According to DFT (LDA), the (100) face of tetragonal CeCoSb₂ in P4/nmm (8.6 Å thick film) has a density of states within about 0.2 eV of the Fermi level of 1.266 states/eV per atom and a largest spin moment on one atom of 0.000 μB.

At the DFT (r2SCAN) level, a (100) film of Mn2ZrGe2 (about 8 Å thick (on the ordered crystal's own axes)) shows a density of states within about 0.2 eV of the Fermi level of 0.551 states/eV per atom, a spin polarisation near the Fermi level of -23.97 % and a largest spin moment on one atom of 4.039 μB.

At the r2SCAN+SOC level, the (001) face of tetragonal La₅RuTe₄ in I4/m (9.6 Å thick film) shows a density of states within about 0.2 eV of the Fermi level of 0.649 states/eV per atom.

According to DFT (LDA), a film with its surfaces parallel to the (100) planes of BaAu₂InSn (approximately 9 Å thick, with Ag on the outermost Au sites) (remark: doubtful) has a density of states within about 0.2 eV of the Fermi level of 0.456 states/eV per atom.

At the DFT (r2SCAN) level, a film with its surfaces parallel to the (110) planes of Ti₂TaMo₃ (approximately 9 Å thick, with Zr on the outermost Ti sites) shows a density of states within about 0.2 eV of the Fermi level of 0.921 states/eV per atom.

At the DFT (PBEsol) level, a film with its surfaces parallel to the (010) planes of Nb₃MoRu₂ (roughly 13 Å in thickness, a {110} face of the cubic parent, outermost ruthenium substituted with nickel) shows a density of states within about 0.2 eV of the Fermi level of 0.926 states/eV per atom.

At the DFT (r2SCAN) level, the (010) surface of La3NTeSe in P21/m (8.4 Å film) shows a density of states within about 0.2 eV of the Fermi level of 0.714 states/eV per atom.

According to HLE17, rhombohedral Sr₂IrZn in R3m has a density of states within about 0.2 eV of the Fermi level of 0.692 states/eV per atom and a mean Fermi velocity of 4.198 10⁵ m/s.